DFT results

r2SCAN+rVV10 predicts that Cu2Sn3SiN4 (No. 113) has a formation energy of -0.21 eV/atom.
r2SCAN predicts that NbGe3 (No. 136) has a formation energy of 0.04 eV/atom.
r2SCAN+U gives CsFeO2 (No. 5) a formation energy of -1.60 eV/atom.
r2SCAN predicts that IrZn4C3 (No. 164) has a formation energy of 0.03 eV/atom.
r2SCAN predicts that ZnGa2SiO6 (No. 14) has a formation energy of -2.25 eV/atom.
r2SCAN+rVV10 predicts that ZrAsTe (P4/nmm) (no spin) has a formation energy of -1.00 eV/atom.
r2SCAN gives Cr5B2 (P4/mbm) a formation energy of 0.06 eV/atom.
r2SCAN predicts that Zn3MoO5 (P1) has a formation energy of -1.74 eV/atom.